DFT results

Formula; Space group; Case; Functional; Remark; Photon energy at α = 1 × 10⁴ cm⁻¹ [eV]
SrSeBr; P21/c; gap: HSE06, wavelength: 589, thickness: 500; r2SCAN with independent particles and HSE06's gap, where absorption reaches 1 per μm; by direct transitions alone, 0.44 eV above the indirect gap; 2.73
hexagonal ordered W₀.₅Mo₀.₅S₂; P-6m2, #187; -; r2SCAN+D4 with independent particles and r2SCAN+D4's gap, where absorption reaches 1 per μm; by direct transitions alone, 0.56 eV above the indirect gap; 1.79
monoclinic NaMg₄AlP₄; C2/m, #12; gap: HSE06, wavelength: 589, thickness: 500; r2SCAN with independent particles and HSE06's gap, where absorption reaches 1 per μm; 1.05 eV above the gap; 3.08
orthorhombic BaCuScSeS₂; Cmcm, #63; -; r2SCAN with independent particles and HSE06's gap, where absorption reaches 1 per μm; by direct transitions alone, 0.76 eV above the indirect gap; 2.37
SrMg2N2; P-3m1; -; r2SCAN with independent particles and HSE06's gap, where absorption reaches 1 per μm; -; 2.94
Li2MgGeS4; I-4; gap: own, wavelength: 589, thickness: 500; r2SCAN with independent particles and r2SCAN's gap, where absorption reaches 1 per μm; by direct transitions alone, 0.24 eV above the indirect gap; 3.62
orthorhombic BaZnO₂ (barium zincate); Cmcm, #63; -; r2SCAN with independent particles and HSE06's gap, where absorption reaches 1 per μm; by direct transitions alone, 1.08 eV above the indirect gap; 3.76
La2TiO3S2; Cm; -; r2SCAN with independent particles and G0W0's gap, where absorption reaches 1 per μm; by direct transitions alone, 0.15 eV above the indirect gap; 3.82